Simulation summary

crystal, symmetry, case, theory, remark, surface energy [J/m2], lab value
ReMo₄(100), "C2/m, monoclinic", 12.7 Å slab, GGA-PBEsol, -, 3.32, -
1T-MnLi₂O₂(0001), -, 20.9 Å slab, SevenNet-l3i5 (machine-learned potential), -, 0.48, -
GeSiO₄(100), "Pmn2₁, orthorhombic", 7.0 Å slab, GGA-PBEsol, -, 2.48, -
Mn₂CoFe(110), "F4̄3m, cubic", 4.0 Å slab, GGA-PBEsol, doubtful: it includes the strain energy of another functional's geometry, 2.74, -
InMg(110), "P4/mmm, tetragonal", 13.7 Å slab, DFT-LDA, doubtful: it includes the strain energy of another functional's geometry, 0.70, -
theta-aluminium oxide(001), "C2/m, monoclinic", 21.9 Å slab, rigid-ion Morse (force field), -, 2.48, Al2O3 (phase not stated): mean surface energy 0.905 J/m² (face)
NiPtFe(112̄0), "P3m1, trigonal", 6.6 Å slab, GGA-PBEsol, -, 2.33, -
GaInAs₂(100), "C2, monoclinic", 14.8 Å slab, MACE-MPA-0 (machine-learned potential), -, 0.49, -
zabuyelite (dilithium carbonate), -, "(001) face, 8.7 Å slab", RPBE, doubtful: it includes the strain energy of another functional's geometry, 0.13, -
TiGeO4, Cmmm, "(010) surface, 16.3 Å film", GGA-PBE, -, 0.83, -
indium metal(001), "I4̄3d, cubic", 5.6 Å slab, r²SCAN, -, 0.44, "In (phase not stated): mean surface energy 0.674 J/m² (high temperature, printed temperature unit doubtful)"
WC-type vanadium monocarbide(112̄0), -, 9.8 Å slab, GGA-PBEsol, -, 2.80, VC (Fm-3m): mean surface energy 1.35 J/m²
titanium monoarsenide(112̄0), "P6₃/mmc, hexagonal", 5.4 Å slab, GGA-PBE, doubtful: it includes the strain energy of another functional's geometry, 1.41, -
Ge₂STe(112̄0), "R3m, rhombohedral", 10.0 Å slab, DFT-LDA, -, 0.50, -
zinc-blende CdTe, F-43m, "(110) surface, 13.8 Å film", revTPSS, doubtful: it includes the strain energy of another functional's geometry, 0.20, -
zinc-blende aluminium nitride(110), -, 10.9 Å slab, WC, -, 2.43, -
Pt₂GeSi(010), "P2₁/m, monoclinic", 3.7 Å slab, GGA-PBE, -, 0.85, -
TiHfSbP(112̄0), "P6₃mc, hexagonal", 3.7 Å slab, PET-OMat-S (machine-learned potential), -, 1.03, -
PtPd₃Te₄(101̄0), "P3̄m1, trigonal", 7.2 Å slab, GGA-PBE, doubtful: it includes the strain energy of another functional's geometry, 0.35, -
SnTiS₄(110), "Imma, orthorhombic", 7.6 Å slab, PET-OMat-S (machine-learned potential), -, 0.27, -
tetragonal Ba-122(101), -, 11.2 Å slab, GGA-PBEsol, doubtful, 1.40, -
GeSi₂C₂Sn(010), "Cm, monoclinic", 6.9 Å slab, GGA-PBEsol, -, 1.33, -
Zr₂Hf₃N₅(010), "Immm, orthorhombic", 4.5 Å slab, GGA-PBEsol, -, 1.70, -
BeTiCTe, R3m, "(11-20) surface, 10.0 Å film", GGA-PBEsol, "doubtful: the cells may differ in a second way, such as a distortion that only some of them made, so their differences needn't come from the stated change", -1.06, -
HfZrO4, Pmmn, "(100) surface, 7.1 Å film", GGA-PBE, doubtful: it includes the strain energy of another functional's geometry, 1.06, -
L10 CuAu(110), -, 16.0 Å slab, MACE-MPA-0 (machine-learned potential), -, 1.00, -
PdTiSi₂(100), "Pmn2₁, orthorhombic", 3.9 Å slab, GGA-PBEsol, -, 1.47, -
ZnMgO₂(010), "Cmmm, orthorhombic", 3.9 Å slab, GGA-PBEsol, doubtful: it includes the strain energy of another functional's geometry, 3.36, -
zinc-blende aluminium phosphide(110), "F4̄3m, cubic", 9.7 Å slab, GGA-PBE, -, 0.90, -
NaTlF₂(112̄0), "R3̄m, rhombohedral", 5.2 Å slab, DFT-LDA, -, 0.55, -
rock-salt SrS, Fm-3m, "(001) surface, 14.9 Å film", PET-OMAD-S (machine-learned potential), -, 0.42, -
TiGeSi, Fdd2, "(100) surface, 6.1 Å film", PET-OMAD-S (machine-learned potential), -, 2.00, -